Computed values

Ga5As2Sb3 (space group R3m), (11-20) surface, 6.4 Å film by DFT-PBE -> E_surf 0.5 J/m2
In4AlP5(100) (space group I-4), thickness t = 13.9 Å by DFT-PBE -> VBM depth below vacuum 4.4 eV
Ni2CuSn (space group Ama2), (010) surface, 9.2 Å film by DFT-PBE -> work function Φ 4.5 eV
Zn2SSe (space group P-4m2), Br substituting for S, 1 in 8 by PET-OMAD-S (machine-learned potential) -> ΔE_sub 0.8 eV
Pb2SnS2Se (space group P3m1), neutral Sn vacancy, under +1% of biaxial strain in the (0001) plane, 24-atom cell, from the pure elements by DFT-PBE -> formation energy E_f 1.6 eV
WMo3C4 (space group Pmm2), neutral Mo vacancy (site 2 of 2), 32-atom cell, from the pure elements by DFT-PBE -> formation energy E_f 6.0 eV
hexagonal close-packed rhodium metal, neutral H interstitial (H_i), supercell size: 36 atoms by DFT-PBE -> maximum host-atom displacement Δr_max 0.039 Å
TaTiHf4Nb2Si8 (space group Cmmm) by DFT-PBE (remark: doubtful: it includes the strain energy of another functional's geometry) -> energy relative to the composition-weighted average of TiHf2NbSi4 and TaHf2NbSi4 in their Pmmm forms -1.271 meV per atom
tetragonal silicon disulfide(110) (space group I-42d), thickness t = 10.0 Å by PBE+D3(BJ) -> electron affinity (EA) 4.3 eV
Zn5S3SeTe(010) (space group Imm2), thickness t = 3.9 Å by DFT-r2SCAN -> average nearest-neighbour interatomic distance 2.306 Å, separation of the film's two opposite outermost atomic planes 3.559 Å, smallest interatomic separation 2.237 Å
Na4CuPdF8 (space group P-1) by SevenNet-0 (machine-learned potential) (remark: doubtful: the cell and its end members may not have kept one structure) -> energy relative to the composition-weighted average of Na2CuF4 and Na2PdF4 in their P21/c forms 15.73 meV per atom
NbWMoSi6 (space group Imm2) by DFT-PBE -> DOS near EF (about ±0.4 eV) 0.241 states/eV per atom
MoSeTe (space group Pmn2_1), two-dimensional structure, 2 monolayers by PET-MAD-S 1.6+D3(BJ) (machine-learned potential) -> cleaving energy 0.4 J/m2
CsCrAs2Te7 (space group C2) by PW91 -> maximum local spin moment 3.055 Bohr magnetons
SrNi2Ge2(100) (space group I4/mmm), thickness t = 6.2 Å by DFT-PBE -> work function Φ 3.6 eV
2H-molybdenum disulphide, neutral Mo vacancy (V_Mo), in the molybdenum-rich limit, using a cell of 24 atoms by DFT (LDA) (remark: doubtful: it includes the strain energy of another functional's geometry) -> formation energy E_f 7.1 eV
TaNbC2 (space group P-6m2), V substituting for Ta (site 1 of 2), 1 in 9 by MACE-MPA-0 (machine-learned potential) -> ΔE_sub 0.6 eV
SnSi5C6 (space group Cm), Sb substituting for Si (site 1 of 5), 1 in 10 by GFN1-xTB (tight binding) -> computed largest Eg near the Fermi energy 1.652 eV, computed HOMO-LUMO energy gap ΔEHL 0.000 eV
Ga6P3Sb2As(100) (space group C2), thickness t = 18.4 Å by PET-OMat-S+D3(BJ) (machine-learned potential) -> E_surf 0.7 J/m2
η-AuSn4(001) (space group Ccce), thickness t = 13.0 Å by DFT-PBEsol -> E_surf 0.6 J/m2
SnSeTe(11-20) (space group P3m1), thickness t = 4.1 Å by DFT-PBEsol -> average nearest-neighbour interatomic distance 2.743 Å, separation of the film's two opposite outermost atomic planes 2.188 Å, smallest interatomic separation 2.679 Å
magnesium phosphide(11-20) (space group P-3m1), thickness t = 12.4 Å by PBE0@PBE -> computed Eg (direct) 2.268 eV; vs experiment: bulk Mg3P2 (Ia-3): band gap = 1.6 eV (approximate value)
Al2Cu, (110)-cut slab, about 8 Å thick, with indium in place of the outermost aluminum by DFT-PBE (remark: doubtful) -> DOS near EF (about ±0.2 eV) 0.436 states/eV per atom
TiTaCN (space group R3m), neutral native C interstitial (C_i), 28-atom supercell, elemental reference states by r²SCAN+SOC (remark: doubtful: it includes the strain energy of another functional's geometry) -> formation energy E_f 5.2 eV
La, (0001) film, about 9 Å thick by WC -> work function Φ 2.3 eV
La2ScAlO6 (space group R-3) by DFT-PBEsol (remark: doubtful) -> me* 2.36 m_0
Co3Au (space group Pm-3m) by DFT-PBEsol -> DOS near EF (about ±0.4 eV) 1.115 states/eV per atom, degree of spin polarisation around EF -74.80 %, polycrystalline shear modulus in the Voigt-Reuss-Hill approximation 104.4 GPa, Young's modulus (Voigt–Reuss–Hill average) 268.6 GPa, maximum phonon frequency at Γ (simulation cell) 236.5 1/cm, maximum local spin moment 1.717 Bohr magnetons
PZT 50/50 (space group I4mm) by DFT-PBE -> computed Eg 2.3 eV
SnSi5 (space group P3m1), P on the Si site (P_Si) (site 2 of 5), 1-in-20 replacement by r²SCAN+rVV10 -> ΔE_sub 0.4 eV
GaAlN2 (space group P3m1), (11-20) surface, 9.5 Å film by DFT (LDA) -> electron affinity (EA) 3.9 eV
Nb2CAs MAX phase (space group P63/mmc), neutral Nb vacancy, 32-atom cell, from the pure elements by rSCAN (remark: doubtful: it includes the strain energy of another functional's geometry) -> formation energy E_f 3.4 eV
cubic BZO (space group Pm-3m), neutral O vacancy (V_O), supercell size: 40 atoms by DFT-HSE06 (remark: doubtful: the step to a band edge, which was taken from another method's bands, may not hold here) -> computed HOMO-LUMO energy gap ΔEHL 0.425 eV